Ba$_{2}$SOCl$_{2}$ (C2)
functional: rSCAN
remark: doubtful: it includes the strain energy of another functional's geometry
enthalpy of formation: -2.4 eV per atom

V2SnO6 (P-31m), spins ferromagnetic
functional: RPA@r2SCAN
enthalpy of formation: -2.2 eV per atom

NpSi2 (C2/c)
functional: MACE-MPA-0 (machine-learned potential)
enthalpy of formation: -0.3 eV per atom

NbIr$_{2}$Ge$_{2}$ (I4/mmm)
functional: HSE06 hybrid DFT
enthalpy of formation: -0.2 eV per atom